Computed values

compound	case	method	remark	vertical level above valence band of bixbyite In2O3 (charge +1 to +2) [eV]	Franck-Condon relaxation energy in charge state +2 after the vertical transition from +1 [eV]	mass-weighted distortion ΔQ (+2/+1) [amu^½ Å]
O vacancy near the amorphous-Al₂O₃/bixbyite-In₂O₃(001) interface	4.0 Å into the amorphous Al2O3 from interface 1, at a site bonded to 3 Al	DFT-HSE06	one site in one model; one charge is only metastable; includes a wider rearrangement of the stack; not converged with the cell's size; a lower structure may be missing; this method missed its lab check; includes rebonding	0.77	3.46	17.7